Simulation summary

DFT (r2SCAN) predicts that Cl-for-Al substitution at the CSL interface of Al3Sc(111) and WC-type TaN(0001) (Ta-terminated) (one impurity atom per 0.87 nm², near-coincidence match of 1:4 surface cells, in-plane rotation 0°, misfit accommodated by straining TaN -1.6% and -1.6%) (remark: this method missed its lab check; an idealized interface, with no sites tried inside the TaN; the host has moments that may be an artifact; the conductor would break within itself first) has a Rice-Wang change in the work of separation per solute atom (negative if embrittling) (solute on the Al3Sc fracture surface) of -2.95 eV and a change in the work of separation per area (solute on the Al3Sc fracture surface) of -0.54 J/m².
DFT (PBEsol) gives B at the Mo(110)/β-Si₃N₄(0001) coincidence interface (one impurity atom per 1.05 nm², near-coincidence match of 15:2 surface cells, in-plane rotation 19.5°, misfit accommodated by straining Si₃N₄ 3.6% and 1.5%) (remark: the same calculation in r2SCAN missed its lab check; an idealized interface, with no sites tried inside the Si3N4; the fracture surfaces are metastable) a Rice-Wang change in the work of separation per solute atom (negative if embrittling) (solute on the Mo fracture surface) of -0.13 eV.
DFT (PBEsol) gives S substituting for Al at the coincidence interface of NiAl(110) with Ta-terminated WC-type TaN(0001) (one solute atom per 1.51 nm², matched at 13:20 surface cells, rotated by 16.1°, TaN strained by 1.5% and -0.6%) (remark: the same calculation in r2SCAN missed its lab check; an idealized interface, with no sites tried inside the TaN; the conductor would break within itself first) a Rice-Wang change in the work of separation per solute atom (negative if embrittling) (solute on the TaN fracture surface) of -1.68 eV.
DFT (PBEsol) predicts that C11b-MoSi₂ (114)[1-10] STGB with interstitial B (A = 0.81 nm² per solute) (remark: not checked against measurements; the fracture surfaces are metastable) has a Rice-Wang change in the work of separation per solute atom (negative if embrittling) (solute at its most stable site on either fracture surface) of -0.59 eV.
RPBE gives H at the Σ5 (001) twist grain boundary in fcc Cu (A = 0.64 nm² per solute) (remark: only its sign in r2SCAN was checked against measurements) a Rice-Wang change in the work of separation per solute atom (negative if embrittling) (solute at its most stable site on either fracture surface) of -0.43 eV.
DFT (PBEsol) predicts that cobalt at the (10-13)[1-210] symmetric tilt grain boundary in hcp ruthenium (A = 0.67 nm² per solute) (remark: only its sign in r2SCAN was checked against measurements) has a Rice-Wang change in the work of separation per solute atom (negative if embrittling) (solute at its most stable site on either fracture surface) of -0.19 eV.
RPBE gives Cu segregant at the Ti-terminated Rh(111)/TiN(111) coincidence interface (one impurity atom per 1.00 nm², near-coincidence match of 16:13 surface cells, in-plane rotation 13.9°, misfit accommodated by straining TiN -0.4% and -0.4%) (remark: the same calculation in r2SCAN missed its lab check; an idealized interface, with no sites tried inside the TiN; the conductor would break within itself first) a Rice-Wang change in the work of separation per solute atom (negative if embrittling) (solute on the Rh fracture surface) of -0.23 eV.
DFT (PBEsol) predicts that C_i at the tetragonal WSi₂(110)/Ta-terminated WC-type TaN(0001) coincidence-lattice interface (one impurity atom per 0.71 nm², near-coincidence match of 4:9 surface cells, in-plane rotation 0.2°, misfit accommodated by straining TaN 3.1% and 2.3%) (remark: the same calculation in r2SCAN missed its lab check; an idealized interface, with no sites tried inside the TaN; the conductor would break within itself first) has a Rice-Wang change in the work of separation per solute atom (negative if embrittling) (solute on the TaN fracture surface) of -0.63 eV.
RPBE predicts that S_Si at the NiSi₂(111)/3C-SiC(111) coincidence interface with Si termination on both sides (one impurity atom per 1.13 nm², near-coincidence match of 9:13 surface cells, in-plane rotation 13.9°, misfit accommodated by straining SiC 2.9% and 2.9%) (remark: the same calculation in r2SCAN missed its lab check; an idealized interface, with no sites tried inside the SiC; the conductor would break within itself first; includes a transfer of charge that parted faces wouldn't have) has a Rice-Wang change in the work of separation per solute atom (negative if embrittling) (solute on the SiC fracture surface) of -1.98 eV.
DFT (PBEsol) predicts that interstitial B at the coincidence interface of Al3Sc(111) with Ti-terminated TiN(111) (one solute atom per 0.87 nm², matched at 1:4 surface cells, rotated by 0°, TiN strained by -3.4% and -3.4%) (remark: the same calculation in r2SCAN missed its lab check; an idealized interface, with no sites tried inside the TiN; the conductor would break within itself first) has a Rice-Wang change in the work of separation per solute atom (negative if embrittling) (solute on the Al3Sc fracture surface) of -0.27 eV.
RPBE predicts that Al segregated at the Σ5 (310)[001] symmetric tilt grain boundary in fcc Ir (A = 0.94 nm² per solute) (remark: only its sign in r2SCAN was checked against measurements) has a Rice-Wang change in the work of separation per solute atom (negative if embrittling) (solute left where the cleavage finds it) of 0.16 eV.
DFT (PBEsol) gives hydrogen at the Σ5 (310)[001] symmetric tilt grain boundary in bcc molybdenum (A = 0.78 nm² per solute) (remark: only its sign in r2SCAN was checked against measurements) a Rice-Wang change in the work of separation per solute atom (negative if embrittling) (solute at its most stable site on either fracture surface) of -0.47 eV.
RPBE gives interfacial Al at coincident Mo(001)/TiN(001) (one impurity atom per 0.79 nm², near-coincidence match of 8:9 surface cells, in-plane rotation 45°, misfit accommodated by straining TiN -0.7% and -0.7%) (remark: the same calculation in r2SCAN missed its lab check; an idealized interface, with no sites tried inside the TiN) a Rice-Wang change in the work of separation per solute atom (negative if embrittling) (solute on the TiN fracture surface) of 2.59 eV.
DFT (r2SCAN) gives Ru at the Cu(111)/TaN(0001) coincidence interface with N-terminated WC-type TaN (one impurity atom per 0.66 nm², near-coincidence match of 4:3 surface cells, in-plane rotation 30°, misfit accommodated by straining TaN -0.6% and -0.6%) (remark: this method missed its lab check; an idealized interface, with no sites tried inside the TaN; the fracture surfaces are metastable) a Rice-Wang change in the work of separation per solute atom (negative if embrittling) (solute on the TaN fracture surface) of 0.00 eV and a change in the work of separation per area (solute on the TaN fracture surface) of 0.00 J/m².
DFT (PBEsol) gives O at the coincidence interface of Ru(0001) with Si-terminated 3C-SiC(111) (one solute atom per 0.76 nm², matched at 4:3 surface cells, rotated by 30°, SiC strained by 1.4% and 1.4%) (remark: the same calculation in r2SCAN missed its lab check; an idealized interface, with no sites tried inside the SiC) a Rice-Wang change in the work of separation per solute atom (negative if embrittling) (solute on the Ru fracture surface) of -1.84 eV.
RPBE predicts that C at the Mo(110)/TaN(0001) coincidence interface with Ta-terminated WC-type TaN (one impurity atom per 1.05 nm², near-coincidence match of 15:14 surface cells, in-plane rotation 0.4°, misfit accommodated by straining TaN 1.4% and -0.7%) (remark: the same calculation in r2SCAN missed its lab check; an idealized interface, with no sites tried inside the TaN) has a Rice-Wang change in the work of separation per solute atom (negative if embrittling) (solute on the TaN fracture surface) of 0.32 eV.